Calculated properties

1. Cu2FeAlO4 [P-3m1]: PET-OMat-S (machine-learned potential) K0 144 GPa
2. (110) zircon-type LuCrO4 surface, thickness t = 7.4 Å: r²SCAN E_surf 0.85 J m-2
3. lead dioxide (PbO2) [Pnnm]: MACE-MPA-0 (machine-learned potential) (remark: doubtful) formation energy -1.00 eV per atom; vs observed: PbO2 (P42/mnm): formation enthalpy -274 kJ/mol, or -0.947 eV/atom (298 K)
4. Ge7C [Pm]: SOGGA electronic density of states near the Fermi level (within about 0.4 eV) 0.129 states/eV per atom
5. HfZrCGe [P-6m2]: LDA electronic density of states near the Fermi level (within about 0.4 eV) 0.363 states/eV per atom
6. IrCo2Ga [F-43m], (110) surface, 4.1 Å film: PBEsol+SOC WF 4.86 eV
7. M-type GdTaO4 [C2/c], Al substituting for Ta, 1 in 4: HSE06 (remark: doubtful: it includes the strain energy of another functional's geometry) energy of substitution 6.18 eV
8. (10-10) Y6FeSn2 surface [P-62m], thickness t = 20.9 Å: HSE06 electronic density of states near the Fermi level (within about 0.2 eV) 0.388 states/eV per atom, spin polarization P close to the Fermi level 23.78 %, largest on-site spin moment 3.044 Bohr magnetons
9. (001) Ta2W3 surface [P4/mmm], thickness t = 8.0 Å: HSE06 theoretical band gap 0.00 eV
10. IrRh5Pt4 [P4/mmm]: BEEF-vdW K0 238 GPa
11. TaMo6 [I4/mmm]: EAM (force field) elastic modulus C44 109.4 GPa, Poisson's ratio (Hill) 0.304, longitudinal sound speed in the polycrystalline material 5.976 km/s, aggregate shear-wave velocity VS 3.171 km/s, Debye temperature ΘD from the average sound velocity 419.5 K
12. (10-10) Pb2SnS2Te surface [P-3m1], thickness t = 3.7 Å: r²SCAN (remark: doubtful: the cell's symmetry or starting geometry may have kept it from a lower structure) ionisation energy 4.00 eV
13. HfZrAg2 [Cmm2]: MS-PBEl electronic density of states near the Fermi level (within about 0.4 eV) 0.513 states/eV per atom
14. CdCo2F6 [P-31m]: PBEsol largest on-site spin moment 2.619 Bohr magnetons
15. Sr3Ni4Cu4 [I-42m], Cd_{Cu}, 1/12 substitution: HSE06 electronic density of states near the Fermi level (within about 0.4 eV) 0.206 states/eV per atom
16. Yb2O2S [P-3m1]: EV93 lowest photon energy hν with α ≥ 10 μm⁻¹ 5.064 eV, spectral reflectance at 589 nm 15.38 %, n(589 nm) 2.290, imaginary part of the refractive index at 589 nm 0.000, n(193 nm) 2.889, imaginary part of the refractive index at 193 nm 0.999